Calculated properties

At the DFT (r2SCAN) level, a Zn atom (bonded to 6 O; to 4 O without the defect; 3.64 Å from the defect) at interstitial H (charge -1; as H on metal; nearest metals In at 1.8 Å, In at 1.9 Å, Ga at 3.1 Å, Ga at 3.2 Å and Zn at 3.4 Å) in amorphous InGaZnO4 (a-InGaZnO4) (remark: not checked against measurements; a learned potential made the glass; usually not the lowest form at this charge; includes a lasting rearrangement of the glass; without the cell's charged background, about 0.2 eV higher per unit of positive charge; with the core hole its sign may differ) shows an initial-state Zn 1s binding-energy shift (relative to its element's mean in the defect-free film) of -0.28 eV and an initial-state Zn 1s binding-energy shift (relative to the same atom without the defect) of -0.13 eV. According to harmonic transition-state theory on optB88-vdW//rev-vdW-DF2, the reaction CH3OH* → CH3* + OH* on Si-terminated NiSi2(111) (remark: the same calculation in rev-vdW-DF2 missed its lab check on barriers) has a log10 of the forward rate constant in s⁻¹ (200 °C) of 6.5, a log10 of the forward rate constant in s⁻¹ (300 °C) of 7.8, a log10 of the forward rate constant in s⁻¹ (400 °C) of 8.8, a log10 of the backward rate constant in s⁻¹ (300 °C, per site at unit coverages) of -11.8 and a log10 of the reaction probability per collision from the gas (300 °C) of -4.4. At the r²SCAN+rVV10 level, the reaction C3H9Si* + H2 → C3H10Si + H* at a full inhibitor layer of (dimethylamino)trimethylsilane (bound by SiMe3(NMe2) → SiC3H9* + C2H6N*; 1.3 per nm²) on bare C54 TiSi2(001) surface (1.57 nm² supercell) (remark: the slab has a lower form) shows a lower bound on the transition state's imaginary frequency of 860 cm-1 and a zero-point correction to the transition-state energy (relative to the separated reactants) of 0.04 eV. At the r²SCAN on r²SCAN+rVV10 geometries level, the reaction Y-O + HF → Y-F + H-O of one molecule with one Y-O bond in non-crystalline Y2Si2O7 (one representative bond of length 2.19 Å between the attacked Y (bound to 7 O) and the departing O (bound to 1 Si and 2 Y, at 97° and 123° to the bond)) (remark: the same calculation in r2SCAN+rVV10 missed its lab check on reaction energies; a learned potential made the glass; other bonds change too; the search is unsure in glasses with a metal; the molecule falls apart with no barrier; the attacked bond doesn't fully break) shows a reaction energy (from the free gas and the empty glass, negative if favourable) of -0.40 eV. According to r²SCAN on r²SCAN+rVV10 geometries, the adsorbed product of the step O-H* + SiH2(NEt2)2 → O-SiH2(NEt2)* + HNEt2 on surface-hydroxylated m-ZrO2(-111) (4.5 OH_br/nm²) (adsorption density 0.75 nm⁻²) (remark: the product may have lower forms) has a shift of the vacuum level by the adsorbate (relative to the adsorbate-free surface) of -0.38 eV. At the DFT (r2SCAN) level, the Shockley partial of 90° character in Se1 Zn1 (F-43m) (1/6⟨112⟩(111) slip system, line along ⟨110⟩, most stable core structure found, dipole array with a core–core distance of 19 Å) (remark: the same calculation in HSE06 missed its lab check) shows a highest filled level above the bulk valence band (over both cores, with a bulk gap of 1.88 eV) of 1.34 eV and a lowest empty level above the bulk valence band (over both cores, with a bulk gap of 1.88 eV) of 1.59 eV. According to rev-vdW-DF2, the (201) surface of NiSi (Pnma) (outer planes as cut: Ni/Si/Ni/Ni at depths of 0.0/0.2/0.3/1.1 Å, axes: 5.2 × 3.4 × 5.6 Å) (remark: not checked against measurements) has a work function of 4.9 eV. Experimentally, NiSi (Pnma) has a work function of 4.84 eV. At the HSE06-D3(BJ)//r²SCAN+rVV10 level, the reaction O-H* + O-Hf(NEtMe)3* → (O)2Hf(NEtMe)2* + HNEtMe (later ligand exchange; following O-H* + Hf(NEtMe)4 → O-Hf(NEtMe)3* + HNEtMe; the grafted Hf is bonded to one O and two OH of the surface) on (0001)-oriented α-Al2O3 with a hydroxylated surface, 15.3 bridge-bonded OH per nm² (1.37 nm² surface cell) (remark: not checked against measurements) shows a reaction energy (to the separated products) of 0.71 eV, a reaction energy (to the separated products, at the best site found) of 0.12 eV, a reaction energy (to the adsorbed products, before desorption) of -0.24 eV and a desorption energy of the gaseous product of 0.95 eV. According to HSE06 ΔSCF on r²SCAN+rVV10 geometries, a C atom (in C2H5; bonded to 3 H and C) of reacted AlEt3 (split into C4H10Al (on Ge) and C2H5 (on Si)) on hydrogen-passivated Si0.5Ge0.5(100)-2×1 surface (one H on each dimer atom) (adsorption density 0.82 nm⁻²) (remark: not checked against measurements; one random arrangement of the alloy; other products may be lower) has a core-level C 1s binding-energy shift (relative to C bonded to 3 H and C in gaseous AlEt3) of -0.38 eV. At the r²SCAN+rVV10 level, a freestanding HfO2 membrane with (112) faces and 5 cation layers, derived from the tetragonal P42/nmc polymorph (indexed with a = 3.6 Å, b = 3.6 Å, c = 5.2 Å, no adsorbates, symmetry imposed) (remark: this method missed its lab check; keeps its phase only while its symmetry is held) shows a change from the bulk in the spacing between cation layers 1 and 2 (counted from the surface, mean of both faces) of -19.6 % and a change from the bulk in the spacing between cation layers 2 and 3 (counted from the surface, mean of both faces) of 7.2 %. According to r²SCAN on r²SCAN+rVV10 geometries, a C atom (bonded to 3 H and Si; one of 3 alike) of intact adsorbed SiHMe3 on adsorbate-free Cu(111) (adsorption density 1.14 nm⁻²) has a Bader charge of C (ground state) of -0.74 e. At the r²SCAN-D4/SMD//B3LYP-D4 with 12 explicit outer waters level, the reaction [Cu(H2O)4]⁺ + C3H3N2⁻ ⇌ [Cu(C3H4N2)(OH)] + 3 H2O in aqueous solution (ligand, in any protonation state: pyrazole) (remark: the same calculation in ωB97M-V/SMD missed its lab check; the method's mean absolute error on like measurements is 1.9 log units) shows a log10 of the binding constant at 25 °C of 11.7. At the DFT (PBEsol) level, the θ-CuAl2 (112)[1-10] symmetric tilt grain boundary with Ti replacing Al (solute coverage 1.21 atoms/nm²) (remark: not checked against measurements; may include another fault beside the boundary; a lower structure may exist) shows a segregation energy from the same sort of site in bulk CuAl2 (negative if bound) (most stable site) of -0.46 eV. According to binary-encounter-Bethe (BEB) theory on Hartree-Fock orbitals with an ωB97M-V threshold, gaseous Al(GeH3)Cl2 (name: dichloro(germyl)aluminium) (remark: not checked against measurements) has a total electron-impact ionization cross section at 12 eV of 0.296 Å², a total electron-impact ionization cross section at 15 eV of 1.89 Å², a total electron-impact ionization cross section at 20 eV of 5.43 Å², a total electron-impact ionization cross section at 30 eV of 9.88 Å², a total electron-impact ionization cross section at 50 eV of 12.9 Å² and a total electron-impact ionization cross section at 70 eV of 13.2 Å². According to hybrid DFT (HSE06), the ferroelectric orthorhombic phase of HfO2 with 12.5% Ce on cation sites, the dopants in a cluster of adjacent sites (cell and ions relaxed to zero stress, Hf28Ce4O64 cell, single-domain state, 1 along the long axis, 3 along P measured from the fluorite phase) (remark: not checked against measurements) has an elastic constant C11 of 343 GPa, an elastic constant C22 of 409 GPa, an elastic constant C33 of 403 GPa, an elastic constant C23 of 137 GPa, an elastic constant C13 of 106 GPa and an elastic constant C12 of 138 GPa. According to harmonic transition-state theory on r²SCAN+rVV10//rev-vdW-DF2, CH2CC* → CHCC* + H* on the Si-terminated tetragonal MoSi2(112) surface (remark: the same calculation in rev-vdW-DF2 missed its lab check on barriers) has a log10 of the forward rate constant in s⁻¹ (200 °C) of 4.3, a log10 of the forward rate constant in s⁻¹ (300 °C) of 5.8, a log10 of the forward rate constant in s⁻¹ (400 °C) of 6.9 and a log10 of the backward rate constant in s⁻¹ (300 °C, per site at unit coverages) of 0.8.